{"compound": "Sr₂MgRhO₆", "space_group": "I4/m, no. 87", "system": "at 300 K", "method": "r²SCAN", "cubic forces at classical thermal displacements percent of harmonic": 16, "four phonon percent of heat carrying phonons scattering": 18, "tunnelling percent of conductivity": 16}
{"compound": "Sr3Ca5Te8", "space_group": "R-3m", "system": "at 600 K", "method": "r²SCAN+rVV10", "cubic forces at classical thermal displacements percent of harmonic": 28, "four phonon percent of heat carrying phonons scattering": 16}
{"compound": "AgPd₂S₃", "space_group": "P-3m1, no. 164", "system": "at 600 K", "method": "r²SCAN", "cubic forces at classical thermal displacements percent of harmonic": 25, "four phonon percent of heat carrying phonons scattering": 29, "tunnelling percent of conductivity": 28}
{"compound": "GaF3", "space_group": "R-3c", "system": "at 300 K", "method": "r²SCAN", "cubic forces at classical thermal displacements percent of harmonic": 17, "four phonon percent of heat carrying phonons scattering": 7, "tunnelling percent of conductivity": 4}